Calculated properties

At the HISS level, the (001) facet of GdS2 (gadolinium disulfide) (No. 14) (slab thickness = 7.8 Å) shows a VBM depth below vacuum of 6.97 eV.

At the PBEsol level, Y3CuGa2Al3 (No. 189) shows a frequency of the lowest Γ-point optical mode (negative values denote imaginary frequencies) of 116.0 1/cm.

At the r2SCAN level, Hf4VN4 (110) (No. 87) (slab thickness = 14.6 Å) shows an electronic density of states near the Fermi level (within about 0.2 eV) of 0.407 states/eV per atom.

According to PBEsol, PdCo2NiGe2 (11-20) (No. 156) (slab thickness = 4.0 Å) has an E_surf of 1.68 J m-2.

At the optB88-vdW level, neutral Al on the Te site (site 2 of 2) in SrAl2Te4 (No. 66) (calculated in a cell of 28 atoms) shows a total magnetic moment per cell of 1 μ_B and a maximum site-projected spin moment of 0.116 μ_B.

According to r2SCAN, Co4Ni5Cu (Cm) has a magnetization M of 1.10 μB/atom.

According to r2SCAN, an Y-on-Ba substitution (site 1 of 2) in BaTiO3 (BTO) (No. 20) (1 out of 6) has a cell length a of 5.734 Å, a lattice parameter b of 9.871 Å, a unit cell dimension c of 13.97 Å and a relative change in volume per atom of -1.093 %.

According to mBEEF, a sheet of SnPtO4 has a VBM depth below vacuum of 7.82 eV.

At the HSE06 level, the neutral Al vacancy (site 5 of 7) in CoAl3 (No. 2) (Co-rich environment, 32 atoms per supercell) (remark: doubtful: it includes the strain energy of another functional's geometry) shows a defect formation energy of 1.17 eV.

According to HLE17, Mg4YPt2 (No. 136) has an electronic density of states near the Fermi level (within about 0.4 eV) of 0.542 states/eV per atom.

According to r2SCAN, the (100) facet of AgSbS2 (silver antimony sulfide) (No. 99) (slab thickness = 5.5 Å) has an EA of 4.05 eV.

At the N12 level, Fr3FeF6 (Fm-3m) shows a maximum site-projected spin moment of 4.065 μ_B.

According to PBEsol, Li substituting for Ga in YAu2Ga2 (I4/mmm) (1 in 10) has a substitution energy of -0.16 eV.

At the rev-vdW-DF2 level, a sheet of NbTe3 (Cmcm) (1 layer) shows an electronic density of states near the Fermi level (within about 0.2 eV) of 0.541 states/eV per atom.

According to HSE06, RuIr (11-20) (No. 187) (slab thickness = 6.8 Å) has a WF of 4.63 eV.

According to HSE06, In5GaP6 (100) (No. 5) (slab thickness = 18.5 Å) has an EA of 3.82 eV.

At the PBEsol level, ordered LuCuCoAs1.5P0.5 (No. 5) shows a volume of 15.0 Å³/atom.

At the HSE06+D3(BJ) level, Ta2TiPt2Se10 (Cm) (remark: doubtful: it includes the strain energy of another functional's geometry) shows an E_form of -0.75 eV per atom.

At the PBEsol level, a (010)-oriented film of Pd5Ag (~12 Å thick, outermost Pd replaced by Pt) shows a mean NN distance of 2.743 Å, a vertical height h between the lowest and highest atoms of 9.819 Å and a substituent–host nearest-neighbor distance in the film of 2.736 Å.

According to r2SCAN, YAP (yttrium orthoaluminate) has a K0 of 210 GPa. As measured, it has a bulk modulus of 192 GPa (GdFeO3-type perovskite, isothermal, from high-pressure compression).

According to r2SCAN, a N-on-S substitution (site 1 of 2) in ordered CdS0.75Se0.25 (No. 115) (1 out of 12) has a computed maximum gap around the Fermi energy of 1.188 eV and a computed energy of the lowest unoccupied state relative to the highest occupied state of 0.000 eV.

At the MACE-MPA-0 (machine-learned potential) level, ScCoP (Pnma) shows a volume of 13.5 Å³/atom.

According to r2SCAN, neutral Mg on the Co site in MgVRuCo (No. 216) (calculated in a cell of 32 atoms) has an average outward movement of the atoms coordinating the defect site of 0.063 Å and a largest host-atom relaxation distance of 0.072 Å.

At the r²SCAN+D3(BJ) level, a Nb-on-Hf substitution (site 2 of 3) in ordered Hf0.75Zr0.25S1.75Se0.25 (No. 6) (1 out of 6) (remark: doubtful) shows a total magnetic moment per cell of 1 μ_B and a maximum site-projected spin moment of 0.604 μ_B.